DFT results

compound	system	method	remark	result
α-quartz silicon(IV) oxide	nitrogen incorporated on the oxygen sublattice complexed with a lithium interstitial (N_O–Li_i), charge 0, atom: N with 2 Si at 1.63 Å and 1 Li at 1.93 Å, part of the defect	PBEsol ΔSCF on r²SCAN geometries	such values missed their lab check	N 1s BE shift referenced to the nitrogen-on-oxygen defect with charge -1 1.48 eV
beta-trisilicon tetranitride	carbon interstitial (C_i), charge +4, atom: N with 1 C at 1.38 Å and 3 Si at 1.91 to 1.95 Å, 1.4 Å from the defect	r²SCAN ΔSCF	such values missed their lab check	ΔE_B(N 1s) relative to the same site in the perfect lattice 4.81 eV; N 1s core-level binding energy shift relative to the average over N sites in the perfect crystal 4.51 eV; N 1s BE shift due to initial-state effects, relative to the same lattice site in the pristine bulk 5.02 eV; final-state contribution to the N 1s core-level shift relative to the same site in the perfect crystal -0.21 eV